Calculated properties

r²SCAN predicts that a (0001)-cut slab of Li (lithium) (thickness ≈ 15 Å, Mg substituted for the outermost Li) has a work function of 4.0 eV.
HISS+SOC predicts that a (100)-cut slab of LaPtAuSi2 (~11 Å thick, indexed on the ordered crystal's axes, outermost Au replaced by Cu) has a work function of 4.1 eV.
mBEEF predicts that a (001) film of Co2Pt (about 11 Å thick, with Rh for the outermost Co) has a work function of 5.3 eV.
vdW-DF3-opt1 gives the (110) surface plane of tetragonal VNiGa2 (P4/mmm, #123) (7.7-Å-thick slab) a work function of 4.6 eV.
HSE06 gives the (11-20) surface plane of hexagonal Hf4AlC2Se (P-6m2, #187) (8.3-Å-thick slab) a work function of 3.4 eV.
r²SCAN gives the (11-20) surface plane of rhombohedral Bi2SbTe (R-3m, #166) (11.5-Å-thick slab) (remark: doubtful) a work function of 4.3 eV.
LDA predicts that the (110) surface of V2In (I4/mmm) (11.2 Å film) has a work function of 4.7 eV.
r²SCAN gives a (010) film of Y2NiGe (about 8 Å thick (on the ordered crystal's own axes), with Pd for the outermost Ni) a work function of 3.3 eV.
r2SCAN+SOC gives the (010) surface plane of orthorhombic Ir5Pt (Cmmm, #65) (17.3-Å-thick slab) a work function of 5.7 eV.
rVV10 predicts that a free-standing 2D crystal of monoclinic FeTa2S6 (C2/m, #12) (1-layer) has a work function of 5.7 eV.
PBEsol predicts that the (101) surface plane of tetragonal V8W (I4/mmm, #139) (11.3-Å-thick slab) has a work function of 4.0 eV.
HSE06 predicts that the (10-10) surface plane of rhombohedral YNi4GaAl2 (R-3m, #166) (4.6-Å-thick slab) has a work function of 4.0 eV.
r²SCAN predicts that a free-standing 2D crystal of monoclinic TaW2S3Se3 (Cm, #8) (1-layer) (remark: doubtful) has a work function of 5.3 eV.
r2SCAN+SOC gives the (11-20) surface plane of trigonal BaLaPd2P2 (P-3m1, #164) (4.2-Å-thick slab) a work function of 3.1 eV.
OFR2 gives the (100) surface plane of tetragonal SrCu2AsSb (P4/nmm, #129) (8.8-Å-thick slab) a work function of 4.0 eV.
PBEsol predicts that the (001) surface of MnSbTe (P21/c) (5.9 Å film) has a work function of 4.4 eV.
PBEsol gives the (10-10) surface plane of hexagonal MnCoGe (P-62m, #189) (5.3-Å-thick slab) a work function of 4.4 eV.
PBEsol predicts that a neutral Li vacancy (V_Li) in a sheet of Li2TeI6 (63-atom simulation cell) has a work function of 6.4 eV.
r2SCAN+SOC gives a Sn-on-Ga substitution (Sn_Ga) in a sheet of Ni3GaTe2 (Sn doping level: 25%) a work function of 4.4 eV.
r²SCAN predicts that the (010) surface of Mn2Fe3Pd (C2/m) (3.5 Å film) has a work function of 4.3 eV.
TASK predicts that the (100) surface of Ag8As (I4/mmm) (17.3 Å film) has a work function of 3.5 eV.
PBEsol gives the (11-20) surface plane of hexagonal NbCoGe (P6_3mc, #186) (6.0-Å-thick slab) a work function of 4.7 eV.
PBEsol predicts that the (10-10) surface plane of trigonal CuPd6AuSn4 (P-3m1, #164) (7.8-Å-thick slab) has a work function of 4.6 eV.
r²SCAN gives the (001) surface plane of tetragonal YMnGe (P4/nmm, #129) (14.3-Å-thick slab) (remark: doubtful) a work function of 2.6 eV.
HSE06 gives the (11-20) surface plane of rhombohedral CaPdAgZn (R3m, #160) (6.6-Å-thick slab) a work function of 3.8 eV.
r²SCAN gives the (010) surface plane of monoclinic La2Mo2C3 (C2/m, #12) (8.6-Å-thick slab) a work function of 2.8 eV.
PBEsol+SOC predicts that the (001) surface plane of rocksalt neptunium monosulfide (8.1-Å-thick slab) has a work function of 2.8 eV.
HSE06 gives the (110) surface plane of tetragonal HfTiNbPd (P4mm, #99) (11.5-Å-thick slab) a work function of 4.1 eV.
rVV10 gives a free-standing 2D crystal of monoclinic Mo4ReS9Te (Cm, #8) (2-layer) (remark: doubtful) a work function of 4.1 eV.
HSEsol predicts that the (001) surface plane of tetragonal Hf2Sb (I4/mmm, #139) (9.4-Å-thick slab) has a work function of 4.2 eV.
HSEsol gives a (10-11)-cut slab of Ti4Mo3 (approximately 11 Å thick, {433} in cubic notation, with tantalum replacing the outermost titanium) a work function of 3.4 eV.
TM gives a (010)-cut slab of YPtAg (~14 Å thick, indexed on the ordered crystal's axes, outermost Y replaced by Lu) a work function of 3.0 eV.